TASK predicts that an O vacancy near the interface of amorphous Hf0.5Zr0.5O2 on amorphous SiO2 (2.7 Å into the amorphous Hf0.5Zr0.5O2 from interface 1, at a site bonded to 2 Hf + 1 Zr) (remark: one site in one model; a metastable level in HSE06; the glass itself may hold the carrier; includes a wider rearrangement of the stack; not converged with the cell's size; a lower structure may be missing; the same calculation in HSE06 missed its lab check) has a transition level above valence band of amorphous Hf0.5Zr0.5O2 (+2/+1) of 4.44 eV.
r2SCAN+rVV10 gives the etch step (*O)3Si(CH3) + HCl(g) → (*O)3SiCl + CH4(g) (HCl replacing CH3) on SiO₂ (amorphous, Si-CH₃ coverage 4.1 nm⁻²) (scission of the 1.85 Å bond at the Si with starting bonds Si-O 1.62, 1.64, 1.67 Å and Si-C 1.85 Å, in-plane cell area 1.45 nm²) (remark: one patch of a glass that a learned potential made; one site of one small amorphous model) a Si-Cl distance at the transition state (a bond that the reaction forms) of 2.64 Å, a C-H distance at the transition state (a bond that the reaction forms) of 1.27 Å, a Cl-H distance at the transition state (a bond that the reaction breaks) of 1.73 Å, a Si-C distance at the transition state (a bond that the reaction breaks) of 2.17 Å and a lower bound on the transition state's imaginary frequency of 554 cm-1.
scalar-relativistic MP2 predicts that the nitrogen–rhenium neutral-atom pair in isolation (zero of energy at infinitely separated atoms, lowest electronic state obtained) (remark: not checked against measurements; lacks spin-orbit coupling, which matters here) has an interaction energy (0.8 Å apart) of 133.1 eV, an interaction energy (0.9 Å apart) of 73.97 eV, an interaction energy (1 Å apart) of 39.89 eV, an interaction energy (1.1 Å apart) of 19.99 eV, an interaction energy (1.2 Å apart) of 7.987 eV and an interaction energy (1.3 Å apart) of 0.661 eV.
HSE06 ΔSCF on r2SCAN+rVV10 geometries predicts that a Si atom (bonded to 3 H and N) of intact adsorbed SiH3(NEt2) on am-Al₂O₃ with a surface OH concentration of 7.2 per nm² (surface coverage 0.90 nm⁻²) (remark: not checked against measurements; one small patch, and a learned potential made the glass; the surface is metastable, as it has a lower form) has a core-level Si 2p3/2 binding-energy shift (relative to Si bonded to 3 H and N in gaseous SiH3(NEt2)) of 0.26 eV.
r2SCAN gives polar orthorhombic (Pca21) ZrO2 with Sc on 6.25% of the cation sites and Mo on 3.12% of the cation sites (stress-free, one quasi-random Zr29Sc2MoO64 cell) (remark: not checked against measurements) a lattice constant a of 5.286 Å, a lattice constant b of 5.061 Å and a lattice constant c of 5.091 Å.
r2SCAN gives an O atom (bonded to 1 In and 2 Ga; 3.18 Å from the defect) at an O vacancy (charge +2; the missing O was bonded to 2 In, 1 Ga and 1 Zn; nearest metals Ga at 1.7 Å, Zn at 2.1 Å, In at 2.4 Å, In at 2.5 Å and In at 3.5 Å) in amorphous In-Ga-Zn oxide (In:Ga:Zn = 2:3:1) (remark: such values missed their lab check; a learned potential made the glass; includes a lasting rearrangement of the glass) a quadrupole coupling C_Q of ¹⁷O of 4.22 MHz and a field-gradient asymmetry η of 0.71.
rev-vdW-DF2 predicts that cyclo[CH(CH(CH3)2)CH2CH2CH(CH3)CH2CH2] adsorbed on Ru(10-15) has a shortest bond from adsorbate C to surface Ru of 2.54 Å, a shortest bond from adsorbate H to surface Ru of 2.01 Å, a longest C-C bond length within the adsorbate of 1.55 Å and a C-H bond length within the adsorbate of 1.14 Å.
DD-RSH-CAM predicts that magnesium incorporated on the titanium sublattice (Mg_Ti) in tetragonal lead titanate (remark: may be too deep) has a zero phonon line (electron capture at charge -1) of 3.24 eV, a relaxation energy (electron capture at charge -1) of 1.06 eV, a mean phonon energy (electron capture at charge -1) of 42 meV, a lower bound on the Huang Rhys factor (electron capture at charge -1) of 25.5, a classical barrier to nonradiative capture (electron capture at charge -1) of 1.11 eV and an emission peak if radiative (electron capture at charge -1) of 2.17 eV.
r2SCAN-D4//ωB97X-D3(BJ) gives the gas-phase DEA reaction FeO₂ + e⁻ → FeO + O⁻ (remark: not checked against measurements; a ground state's spin is unsure) a thermochemical threshold energy at 0 K of 3.11 eV.
r2SCAN predicts that wurtzite AlN alloyed with Zn and Ti at 16.7% and 16.7% of the cation sites, respectively ((0001) film, +2% biaxial strain, one Al₃₂Zn₈Ti₈N₄₈ SQS, single-domain) (remark: the same calculation in r2SCAN+rVV10 missed its lab check) has a piezoelectric constant d33,f of a clamped film (along its normal) of 8.80 pm/V.
transition-state theory on optB88-vdW//r2SCAN+rVV10 gives methoxo(methyl)bis(methylcyclopentadienyl)hafnium adsorbed on a full inhibitor layer of acetylacetone (enol) (bound by Hacac → C5H7O2* + ½ H2; 2.7 per nm²) on bare Cu(111) (1.48 nm² cell) (remark: not checked against measurements; the inhibitors move aside, over an unknown barrier; with estimated vibrations) a log10 of the rate constant of molecular desorption in s⁻¹ (150 °C) of 10.2, a log10 of the rate constant of molecular desorption in s⁻¹ (250 °C) of 11.9 and a log10 of the rate constant of molecular desorption in s⁻¹ (350 °C) of 12.9.
HSE06 on r2SCAN geometries predicts that an O atom (bonded to 2 In and 1 Ga; 3.96 Å from the defect) at interstitial H (charge -1; as H on metal; nearest metals Zn at 1.7 Å, In at 2.0 Å, Ga at 2.7 Å, In at 3.2 Å and In at 3.3 Å) in amorphous In-Ga-Zn oxide (In:Ga:Zn = 2:1:1) (remark: such values missed their lab check; a learned potential made the glass; usually not the lowest form at this charge) has a quadrupole coupling C_Q of ¹⁷O of 5.25 MHz.
HSE06 on r2SCAN geometries gives an O atom (bonded to 2 Ga and 2 Zn; 2.58 Å from the defect) at an O vacancy holding one H (charge -1; as H on metal; the missing O was bonded to 3 Ga; nearest metals Ga at 1.8 Å, Ga at 2.4 Å, Ga at 2.5 Å, Ga at 2.6 Å and Zn at 3.0 Å) in amorphous gallium-zinc oxide (2:1 Ga:Zn) (remark: such values missed their lab check; a learned potential made the glass; metals trap two of the electrons, and in HSE06 such forms are almost never as stable as charge +1) a quadrupole coupling C_Q of ¹⁷O of 2.73 MHz.
r2SCAN gives the intrinsic stacking fault on (111) in Si (Fd-3m) (under 2% tensile biaxial strain in the plane, repeated every 44 Å) (remark: not checked against measurements; a shift away from the gap comes only from the repetition) a calculated band gap narrowing of -0.011 eV, a valence band edge relative to the perfect crystal's of -0.011 eV and a conduction band edge relative to the perfect crystal's of -0.001 eV.
rev-vdW-DF2 gives solid Sn(C6H11)3Cl (C6H11 has SMILES [CH-]1CCCCC1) (crystal of discrete molecules packed in P21/c, 4 f.u. in the primitive cell) (remark: the crystal's structure is less sure, from a coarse mesh) a density of 1.452 g/cm³ and a lattice constant along the unique axis of 16.689 Å.
r2SCAN + spin-orbit coupling gives Ni₄LaB (#191) (after r2SCAN structural relaxation) a product ρλ of resistivity and mean free path (constant mean free path, along a) of 30.7 ×10⁻¹⁶ Ω m², a product ρλ of resistivity and mean free path (constant mean free path, along c) of 8.82 ×10⁻¹⁶ Ω m² and a product ρλ of resistivity and mean free path (constant mean free path, from the conductivity's mean over directions) of 16.8 ×10⁻¹⁶ Ω m².